Calculated properties

monoclinic NiHf2 (#12) / r²SCAN / energy of formation: -0.30 eV per atom
rhombohedral Zn15Au2Y2(0001) surface (#166) / RPBE / adsorption energy of whole CO in RPBE: -0.64 eV
ZrAl3-type InPd3(112) surface / r²SCAN / surface energy: 1.49 J/m²
tetragonal Cu5Pd4Ge(121) surface (#83), slab: large / r²SCAN / adsorption energy of H2O by r2SCAN: -0.44 eV / adsorption energy of NH3 by r2SCAN: -0.77 eV / adsorption energy of H2O less that of NH3 by r2SCAN: 0.327 eV
orthorhombic Al3Hf2 (#43) / r²SCAN / energy of formation: -0.48 eV per atom
white P (P-1) / HSE / calculated band gap: 3.77 eV [experimental value: band gap = 1.9 eV (fibrous red phosphorus)]
monoclinic Ta2Zn2O7 (#12) / r²SCANh / calculated band gap: 4.88 eV
rhombohedral Sn2Ba3 (#148) / r²SCAN+rVV10 (remark: the magnetic order is undecided) / largest atomic moment: 0.03 μB / magnetisation: 0.02 T / size of the spin polarisation at Fermi level: 8 %
hexagonal Ir2RuSi2(10-12) surface (#187) / r²SCAN (remark: perhaps lowered by a distortion) / surface energy: 1.29 J/m²
tetragonal SnMgAg2S4 (#82) / HSE / calculated least direct gap: 1.93 eV / calculated band gap with spin-orbit coupling: 1.93 eV
Gd2BeSi3 (Fmmm), (111) surface / r²SCAN / adsorption energy of whole H2 in r2SCAN: -0.19 eV
triclinic Al7MnBe8Si8N24 (#1) / HSE / calculated band gap: 2.96 eV
tetragonal HfScSb (#139) / r²SCAN+rVV10 / density: 8.51 g/cm³ / energy above competing phases: 26 meV/atom / cohesive energy: 5.32 eV/atom / states at Fermi level: 0.89 per eV per atom
orthorhombic ordered Sr0.75Ca0.25S(201) surface (#65) / r²SCAN+rVV10 / surface energy: 0.57 J/m²
tetragonal Al7MnAg8Te16 (#82) / HSEsol / density: 5.47 g/cm³ / energy above competing phases: 20 meV/atom
eta-Hf3N2 (#166), Co at infinite dilution / r²SCAN / heat of solution of Co: 1.64 eV / heat of solution of Co at saturation: 2.47 eV / change of volume by one atom of Co: 9.7 Å³
monoclinic CsSbO2 (#15) / r²SCAN / binding energy of a hydrogen-like donor: 288.9 meV / orbital radius of a hydrogen-like donor: 3.29 Å / static permittivity that screens a point charge: 8.8
orthorhombic OsS2(101) surface (#58) / r²SCAN / surface energy: 1.27 J/m²
monoclinic Ba2P2S6 (#14) / HSE / net moment: 0.00 μB per atom
β-Si3N4 (#176), O_i center / the study of a defect in HSE06 (with r²SCAN's lattice and size correction) / defect's donor level by HSE06, below the conduction-band bottom: 4.99 eV / defect's acceptor level by HSE06, above the valence-band top: 1.94 eV / defect's deepest level by HSE06, from the nearer band edge: 2.48 eV
monoclinic InBiTe3 (#11), F_Te center / a hydrogen-like model (on r²SCAN+rVV10's band mass) (remark: a hydrogen-like estimate) / defect's deepest level by HSE06, from the nearer band edge: 0.01 eV / F's donor level below the conduction-band bottom, by HSE06: 0.01 eV
tetragonal Pt4Co (#139) / r²SCAN (remark: the magnetic order is undecided) / net moment: 0.67 μB per atom
tetragonal Al2CuMn (#123) / r²SCAN, from the Fermi surface / mean plasma frequency: 4.63 eV
In31AlO48 (R3) / r²SCANh / energy of formation: -1.87 eV per atom